DFT results

[PET-OMAD-S (machine-learned potential)] PbMgSSe (P2/m): shear modulus (Hill average) = 32.51 GPa, Young's modulus (Hill average) = 82.72 GPa, Poisson's ratio (Hill average) = 0.272, longitudinal speed of sound in a polycrystal = 4.153 km/s, transverse speed of sound in a polycrystal = 2.323 km/s, elastic Debye temperature = 268.4 K
[MACE-MPA-0 (machine-learned potential)] Ag₂ZrSe₃ (Cmc2₁): shear modulus (Hill average) = 7.20 GPa, Young's modulus (Hill average) = 19.22 GPa, Poisson's ratio (Hill average) = 0.334, longitudinal speed of sound in a polycrystal = 2.312 km/s, transverse speed of sound in a polycrystal = 1.154 km/s, elastic Debye temperature = 127.2 K
[PET-OMat-S (machine-learned potential)] Pt₃Zn₇ (Amm2): shear modulus (Hill average) = 34.14 GPa, Young's modulus (Hill average) = 93.38 GPa, Poisson's ratio (Hill average) = 0.367, longitudinal speed of sound in a polycrystal = 3.731 km/s, transverse speed of sound in a polycrystal = 1.708 km/s, elastic Debye temperature = 233.4 K
[PET-OMAD-S (machine-learned potential)] HfMo₂N₂ (Immm): shear modulus (Hill average) = 90.21 GPa, Young's modulus (Hill average) = 244.5 GPa, Poisson's ratio (Hill average) = 0.355, longitudinal speed of sound in a polycrystal = 5.966 km/s, transverse speed of sound in a polycrystal = 2.828 km/s, elastic Debye temperature = 416.9 K
[MACE-MPA-0 (machine-learned potential)] Ge7S2Se2Te3 (R-3m): shear modulus (Hill average) = 30.49 GPa, Young's modulus (Hill average) = 77.88 GPa, elastic constant C11 = 95.83 GPa, elastic constant C12 = 35.83 GPa, elastic constant C13 = 45.27 GPa, elastic constant C33 = 80.06 GPa
[PET-OMAD-S (machine-learned potential)] BaCa3Se4 (Imma): shear modulus (Hill average) = 27.87 GPa, Young's modulus (Hill average) = 69.66 GPa, highest zone-centre vibration of the computed cell = 213.9 cm⁻¹, energy relative to the P4/mmm order = -4.929 meV/atom, Poisson's ratio (Hill average) = 0.250, longitudinal speed of sound in a polycrystal = 4.445 km/s
[MACE-MPA-0 (machine-learned potential)] AgCu₅ (P3̄m1): shear modulus (Hill average) = 42.40 GPa, Young's modulus (Hill average) = 113.9 GPa, elastic constant C11 = 197.9 GPa, elastic constant C12 = 94.95 GPa, elastic constant C13 = 75.35 GPa, elastic constant C33 = 201.5 GPa
[r2SCAN+D3(BJ)] C3H3BrN2O3 (P21/m): shear modulus (Hill average) = 6.34 GPa, Young's modulus (Hill average) = 16.14 GPa, Poisson's ratio (Hill average) = 0.273
[r²SCAN] Mg2SnTe3 (P-3m1): shear modulus (Hill average) = 27.92 GPa, Young's modulus (Hill average) = 70.09 GPa, elastic constant C11 = 82.23 GPa, elastic constant C12 = 28.88 GPa, elastic constant C13 = 31.61 GPa, elastic constant C33 = 81.25 GPa
[PET-OMat-S (machine-learned potential)] Cd₃SbCl₃ (Pm): shear modulus (Hill average) = 6.64 GPa, Young's modulus (Hill average) = 17.16 GPa, Poisson's ratio (Hill average) = 0.292, longitudinal speed of sound in a polycrystal = 2.491 km/s, transverse speed of sound in a polycrystal = 1.350 km/s, elastic Debye temperature = 134.8 K
[PET-OMat-S (machine-learned potential)] MnNi2 (C2/m): shear modulus (Hill average) = 65.03 GPa, Young's modulus (Hill average) = 168.7 GPa, Poisson's ratio (Hill average) = 0.297, longitudinal speed of sound in a polycrystal = 5.227 km/s, transverse speed of sound in a polycrystal = 2.809 km/s, elastic Debye temperature = 412.8 K
[PET-MAD-S 1.6 (machine-learned potential)] Cd2Hg2SSe3 (R3m): shear modulus (Hill average) = 13.72 GPa, Young's modulus (Hill average) = 37.72 GPa, elastic constant C11 = 73.05 GPa, elastic constant C12 = 40.00 GPa, elastic constant C13 = 36.50 GPa, elastic constant C33 = 78.27 GPa
[PET-MAD-S 1.6+D3(BJ) (machine-learned potential)] C₆H₈Br₄Hg₂N₂ (P1̄): shear modulus (Hill average) = 5.36 GPa, Young's modulus (Hill average) = 14.00 GPa, Poisson's ratio (Hill average) = 0.306
[MACE-MPA-0 (machine-learned potential)] MnPd₅Sb (P4/mmm): shear modulus (Hill average) = 49.74 GPa, Young's modulus (Hill average) = 132.3 GPa, elastic constant C11 = 171.2 GPa, elastic constant C12 = 95.56 GPa, elastic constant C13 = 114.3 GPa, elastic constant C33 = 177.9 GPa
[LDA] Ba₂Zr₂O₅ (P4/mmm): shear modulus (Hill average) = 78.79 GPa, Young's modulus (Hill average) = 196.4 GPa, elastic constant C11 = 335.9 GPa, elastic constant C12 = 101.2 GPa, elastic constant C13 = 62.62 GPa, elastic constant C33 = 146.1 GPa
[r2SCAN+rVV10] monteponite (CdO): shear modulus (Hill average) = 55.41 GPa, Young's modulus (Hill average) = 148.5 GPa, Poisson's ratio (Hill average) = 0.340, longitudinal speed of sound in a polycrystal = 5.292 km/s, transverse speed of sound in a polycrystal = 2.604 km/s, elastic Debye temperature = 369.8 K; vs lab value: Debye temperature 255 K (NaCl structure, diffraction, divalent-ion scattering factors, X-ray Debye-Waller factors)
[r²SCAN] Ba₂CaSeO₆ (Fm3̄m): shear modulus (Hill average) = 75.33 GPa, Young's modulus (Hill average) = 187.9 GPa, elastic constant C11 = 232.6 GPa, elastic constant C12 = 69.79 GPa, elastic constant C44 = 71.54 GPa
[SevenNet-0 (machine-learned potential)] Rb₂NaNF₆ (Fm3̄m): shear modulus (Hill average) = 23.26 GPa, Young's modulus (Hill average) = 59.30 GPa, elastic constant C11 = 76.86 GPa, elastic constant C12 = 27.46 GPa, elastic constant C44 = 22.34 GPa, Poisson's ratio (Hill average) = 0.275
[MACE-MPA-0 (machine-learned potential)] Ta₂CuCo₃Ni₂ (Cmmm): shear modulus (Hill average) = 111.0 GPa, Young's modulus (Hill average) = 287.2 GPa, Poisson's ratio (Hill average) = 0.293, longitudinal speed of sound in a polycrystal = 5.606 km/s, transverse speed of sound in a polycrystal = 3.032 km/s, elastic Debye temperature = 435.6 K
[MACE-MPA-0 (machine-learned potential)] BaTlO₃ (Pm3̄m): shear modulus (Hill average) = 33.53 GPa, Young's modulus (Hill average) = 87.72 GPa, elastic constant C11 = 131.9 GPa, elastic constant C12 = 48.22 GPa, elastic constant C44 = 28.89 GPa, Poisson's ratio (Hill average) = 0.308
[PET-OMat-S (machine-learned potential)] AuMnZrS₄ (Imma): shear modulus (Hill average) = 17.67 GPa, Young's modulus (Hill average) = 48.20 GPa, Poisson's ratio (Hill average) = 0.364, longitudinal speed of sound in a polycrystal = 3.905 km/s, transverse speed of sound in a polycrystal = 1.806 km/s, elastic Debye temperature = 220.8 K
[PBEsol] BaMoO₄ (I4₁/amd): shear modulus (Hill average) = 15.04 GPa, Young's modulus (Hill average) = 41.48 GPa, elastic constant C11 = 100.7 GPa, elastic constant C12 = 19.68 GPa, elastic constant C13 = 35.52 GPa
[r²SCAN] SrOs2O6 (P63/mcm): shear modulus (Hill average) = 32.15 GPa, Young's modulus (Hill average) = 87.45 GPa, elastic constant C11 = 201.6 GPa, elastic constant C12 = 142.5 GPa, elastic constant C13 = 63.05 GPa, elastic constant C33 = 103.6 GPa
[PET-OMat-S (machine-learned potential)] Nb₃Ru₄Cu (I4/mmm): shear modulus (Hill average) = 75.64 GPa, Young's modulus (Hill average) = 203.3 GPa, elastic constant C11 = 345.4 GPa, elastic constant C12 = 136.9 GPa, elastic constant C13 = 169.4 GPa, elastic constant C33 = 307.8 GPa